formula	space group	system	method	distance from the Pd atom to its nearest neighbour, O (charge -4) [Å]	displacement of the Pd atom from the lattice site (charge -4) [Å]
alpha-quartz GeO2	P3121	Pd on Ge's site	DFT (r2SCAN)	2.03	1.17